Simulation summary

crystal, case, functional, remark, formation energy (charge +3) [eV], formation energy (charge +1) [eV]
copper interstitial close to the amorphous HfO2/amorphous InGaZn4O7 interface, "1.7 Å into the amorphous InGaZn4O7 from interface 2, bonded to 4 O at charge +3, bonded to 3 O + 2 Zn at charge +1, Fermi level at the VBM of amorphous InGaZn4O7, against fcc Cu", HISS, one site in one model; includes a wider rearrangement of the stack; a hybrid's energy for a metal is a doubtful reference; not checked against measurements, -5.47, -1.49